Simulation summary

| Crystal | Space group | System | Theory | Remark | Result |
|---|---|---|---|---|---|
| second intermediate in the cleavage of the Si–N bond of the SiCN cluster model Si(CH3)2(NH2)-NHSiH3 by H2PO4⁻ in aqueous solution | - | 3 further explicit waters, etchant at 1 mol/L, associative path; at this point: adduct | B3LYP-D4/C-PCM | - | d(Si–N) for the bond to the leaving group 2.102 Å; new-bond length d(Si–O) 1.670 Å; angle between the newly formed bond and the leaving-group bond 84 deg |
| α-alumina | - | substitutional Y impurity at the Al site (YAl), electrically neutral | PBEsol (partly with r²SCAN force constants) + T-matrix | not checked against measurements | lowest resonance frequency of phonon scattering from scattering phase shifts, sharp and broad resonances alike 3.7 THz |
| ZnInGaO4 (indium gallium zinc oxide) | No. 160 | substitutional La impurity at the Ga site (LaGa), chemically ordered cell with 1 × 10²⁰ neutral defects per cm³, at 300 K within the relaxation time approximation | r²SCAN + T-matrix and Boltzmann transport | this method missed its lab check; the real, disordered material conducts heat much less well | phonon mean free path (MFP) at which cumulative κ reaches 50% of the total 220 nm |
| Si0.5Ge0.5(100) with dimer Si sites terminated by OH and dimer Ge sites by H, in a side-to-side alternating pattern along the row | - | reaction O-H* + WF6 → O-WF5* + HF (first ligand exchange), 1.22 nm² simulation cell | r²SCAN+rVV10 | not checked against measurements; one random arrangement of the alloy | adsorption energy of the reactant before it reacts (negative values mean binding) -0.62 eV; reaction energy after desorption of the gaseous product, relative to the separated reactants -0.60 eV; pre-desorption reaction energy, from separated reactants to adsorbed products -1.09 eV; energy needed to release the adsorbed product into the gas phase 0.49 eV |